Crystal, Case, Functional, Remark, Result
amorphous Ta2O5 with 4.7 OH/nm², "reaction O-H* + Hf(NMe2)4 → O-Hf(NMe2)3* + HNMe2 (Hf(NMe2)4 = tetrakis(dimethylamido)hafnium) at a full inhibitor layer of (dimethylamino)trimethylsilane (bound by SiMe3(NMe2) + H* → SiC3H9* + C2H7N; 3.9 per nm²), less one molecule per cell,, cell footprint 1.27 nm²", HSE06-D3(BJ)//r2SCAN+rVV10, not checked against measurements; one patch of a glass that a learned potential made; the slab has a lower form, "reaction energy from the separated reactants to the adsorbed products -0.77 eV; reaction energy including product desorption, relative to the separated reactants -0.94 eV"
B_Si substitutional defect at the (112) symmetric [1-10]-tilt grain boundary in C11b MoSi2, "on a Si site at a distance of 2.8 Å from the grain boundary plane, 1 solute atom per 0.82 nm² of boundary", DFT (r2SCAN), not checked against measurements, energy change on moving the solute from a substitutional site in bulk MoSi2 to the segregation site 0.16 eV